Task: estimate the r²SCAN result for ScTiRhPt (F$\bar{4}$3m).
Answer: number of 3d electrons per scandium atom in filled states 1.8, DOS-weighted average of E − E$_F$ over occupied Sc 3d states -3.23 eV, number of 3d electrons per titanium atom in filled states 2.8, DOS-weighted average of E − E$_F$ over occupied Ti 3d states -2.57 eV, number of 4d electrons per rhodium atom in filled states 8.4 and DOS-weighted average of E − E$_F$ over occupied Rh 4d states -3.03 eV

Q: What does HSE06 give for Y$_2$SiSe (C2/c)?
A: The computed band-gap energy is 0.0 eV.

Q: What does r2SCAN+rVV10 give for Li$_2$PbCeCl$_8$ (P$\bar{1}$)?
A: The average volume per atom is 27 Å³/atom.

Q: What does HSE06 give for ScCuSn (P6$_3$mc)?
A: The bandgap calculated with spin–orbit coupling (SOC) is 0.00 eV.